Calculated properties

Compound; System; Theory; Remark; Computed mean energy of the minority-spin Ge s level in the gap (above the valence band edge) [eV]; Computed bottom of the minority-spin Ge s level in the gap (above the valence band edge) [eV]; Computed top of the minority-spin Ge s level in the gap (above the valence band edge) [eV]; Filling of the minority-spin Ge s level in the gap [%]; Share on Ge of the minority-spin Ge s level in the gap [%]
AlN (P63mc) with Ge on 2.78% of the Al sites (1.3×10²¹ cm⁻³); periodic array of neutral dopants, at the undoped r2SCAN lattice, no spin-orbit coupling; r2SCAN; not checked against measurements; 4.68; 4.36; 4.81; 0.0; 33